1. La-doped rutile TiO2 with 2 La replacing Ti and 1 O vacancy per 8 formula units, (001) film, biaxial strain ε = -2%, minimum-energy configuration among those sampled, P1: r2SCAN+rVV10 (remark: not checked against measurements; the rutile cell is partly reconstructed) mean bond distance around Ti 1.884 Å, shortest Ti bond length 1.728 Å, Ti effective coordination number 4.7, maximum titanium offset with respect to its site in the ideal structure 0.76 Å, mean bond distance around La 2.419 Å, shortest La bond length 2.311 Å
2. anatase TiO2 with 2 Ga for Ti and 1 Mo for Ti in 8 formula units, lowest arrangement found, stress-free, space group Cm: r2SCAN+rVV10 (remark: not checked against measurements) mean bond distance around Ti 1.943 Å, Ti effective coordination number 5.9, mean bond distance around Ga 1.969 Å, Ga effective coordination number 5.9, mean bond distance around Mo 1.901 Å, Mo effective coordination number 5.9
3. α-PbO2-type TiO2 with 2 V for Ti and 2 N for O in 8 formula units, lowest arrangement found, stress-free, space group P21: r2SCAN+rVV10 (remark: not checked against measurements; the α-PbO2-type cell's phonons weren't tested) mean bond distance around Ti 1.935 Å, Ti effective coordination number 5.4, mean bond distance around V 1.844 Å, V effective coordination number 4.5
4. anatase TiO2 supercell of 8 formula units with 4 Ti replaced by Y and 2 O vacancies, lowest-energy config. found, stress = 0, SG C2/c: r2SCAN+rVV10 (remark: not checked against measurements; the anatase cell is probably only metastable; the anatase cell is partly reconstructed) mean bond distance around Ti 1.824 Å, shortest Ti bond length 1.811 Å, Ti effective coordination number 4, maximum titanium offset with respect to its site in the ideal structure 1.37 Å, mean bond distance around Y 2.258 Å, shortest Y bond length 2.204 Å
5. rutile-structured TiO2 with Ti-site co-substitution of 1 Y and 1 Ta per 16-f.u. supercell, most stable of the configurations tested, unstressed, monoclinic Cm: r2SCAN+rVV10 (remark: not checked against measurements; the rutile cell can't hold a distortion that may lower it) mean bond distance around Ti 1.956 Å, shortest Ti bond length 1.860 Å, Ti effective coordination number 5.9, maximum titanium offset with respect to its site in the ideal structure 0.11 Å, mean bond distance around Y 2.186 Å, shortest Y bond length 2.167 Å
6. TiO2 with a rutile-type crystal structure, (100) film at -3% biaxial strain, space group Pnnm: r2SCAN+rVV10 (remark: not checked against measurements) mean bond distance around Ti 1.938 Å, shortest Ti bond length 1.921 Å, Ti effective coordination number 6, maximum titanium offset with respect to its site in the ideal structure 0.00 Å, maximum oxygen offset with respect to its site in the ideal structure 0.11 Å
7. oxygen-deficient brookite TiO2 with 1 O vacancy and 2 Ti-site Al per 16 f.u., stress-free P1 structure, one SQS configuration: r2SCAN+rVV10 (remark: not checked against measurements; the brookite cell's phonons weren't tested) mean bond distance around Ti 1.936 Å, Ti effective coordination number 5.6, mean bond distance around Al 1.842 Å, Al effective coordination number 4.9
8. coherent rutile TiO2/ZrO2 multilayer with periodic (110) stacking, cation planes per layer: 1/3, stress: 0, space group: Pm: r2SCAN+rVV10 (remark: not checked against measurements) mean bond distance around Ti 1.914 Å, shortest Ti bond length 1.785 Å, Ti effective coordination number 4.3, maximum titanium offset with respect to its site in the ideal structure 0.31 Å, mean bond distance around Zr 2.092 Å, shortest Zr bond length 2.082 Å